Calculated properties

crystal & system & method & remark & result \\
\hline
Si(100)-(2×1), with one OH and one H on each dimer, and every OH on the same side of the row & S atom (in a molecule with no bond to the surface; bonded to H and C; accepting an H bond from O, donating an H bond to O) of intact adsorbed HexSH, coverage 0.85 per nm² & PBEsol ΔSCF on r²SCAN+rVV10 geometries & its lab check passed, but had no case like this; the surface is metastable, as it has a lower form & S 2p3/2 binding energy (referenced to the vacuum level of the adsorbate-free surface, calibrated to one measured line) 167.90 eV \\
hydroxylated α-Al$_2$O$_3$(1$\bar{1}$02) substrate with 4.1 × 10¹⁴ terminal and 4.1 × 10¹⁴ bridging OH groups per cm² & S atom (in SH; bonded to H, and to Al of the surface; accepting an H bond from O) of reacted H2S (split into SH (on Al) and H (on O)), surface coverage 0.82 nm⁻² & HSE06 ΔSCF on r²SCAN+rVV10 geometries & its lab check passed, but had no case like this; other products may be lower & S 2p3/2 binding energy (referenced to the vacuum level of the adsorbate-free surface, calibrated to one measured line) 166.68 eV \\
bare C54-TiSi2(001) & S atom (bonded to 2 Si and Ti of the surface) of reacted SF4 (split into S (on Si and Ti), 3 × F (on Ti) and F (on Si and Ti)), coverage 0.64 per nm² & r²SCAN ΔSCF on r²SCAN+rVV10 geometries & its lab check passed, but had no case like this; the thin slab distorts; the surface is metastable, as it has a lower form; other products may be lower & S 2p3/2 BE (vs. E$_F$, one-point calibration to experiment) 162.14 eV \\
bare Rh(111) & S atom (in CH3S; bonded to C, and to 3 Rh of the surface) of reacted MeSH (split into CH3S (on Rh) and H (on Rh)), coverage 1.01 per nm² & RPBE ΔSCF on r²SCAN+rVV10 geometries & its lab check passed, but had no case like this; other products may be lower & S 2p3/2 BE (vs. E$_F$, one-point calibration to experiment) 163.00 eV \\
Ru(0001)-(2×2) with 0.25 ML of O in hcp sites & S atom (bonded to 3 Ru of the surface) of adsorbed atomic S, surface coverage 0.99 nm⁻² & PBEsol ΔSCF on r²SCAN+rVV10 geometries & - & S 2p3/2 BE (vs. E$_F$, one-point calibration to experiment) 161.65 eV \\
bilayer of a-Al$_2$O$_3$ on top of a-InGa$_3$Zn$_2$O$_8$ & added S atom (bonded to 1 O at 1.67 Å, 1 Al at 2.32 Å, 1 Zn at 2.55 Å and 1 In at 2.64 Å; 1.4 Å into the amorphous InGa3Zn2O8 from the interface) at an O vacancy with added S (charge +2; 1.4 Å into the amorphous InGa3Zn2O8 from the interface) in a stack & HSE06 ΔSCF & atoms' shifts narrowly missed their lab check; one small model of the interface; includes a wider rearrangement of the stack; an unsure alignment; atoms move off their sites & S 2p3/2 core-electron binding energy (CEBE) relative to E$_v$ of amorphous InGa$_3$Zn$_2$O$_8$, after one-point calibration to experiment 161.53 eV \\
clean InP(110) & S atom (bonded to 2 H, and to In of the surface) of intact adsorbed H2S, surface coverage 0.68 nm⁻² & HSE06 ΔSCF on r²SCAN+rVV10 geometries & its lab check passed, but had no case like this & S 2p3/2 binding energy (referenced to the vacuum level of the adsorbate-free surface, calibrated to one measured line) 168.43 eV \\
pristine Si$_{0.5}$Ge$_{0.5}$(100) with buckled dimers in a p(2×2) arrangement & S atom (bonded to H and C, and to Si of the surface) of intact adsorbed EtSH, surface coverage 0.82 nm⁻² & PBEsol ΔSCF on r²SCAN+rVV10 geometries & its lab check passed, but had no case like this; one random arrangement of the alloy & S 2p3/2 binding energy (referenced to the vacuum level of the adsorbate-free surface, calibrated to one measured line) 168.96 eV \\